Calculated properties

When P substituting for Cu at the coincidence interface of Al-terminated θ-CuAl₂(001) with N-terminated WC-type TaN(0001) (one solute atom per 1.08 nm², matched at 3:15 surface cells, rotated by 15°, TaN strained by 0.1% and -3.7%) is calculated with RPBE (remark: not checked against measurements; an idealized interface, with no sites tried inside the TaN), the segregation energy from a substitutional site in bulk CuAl2 (negative if bound) (most stable site) is -0.84 eV.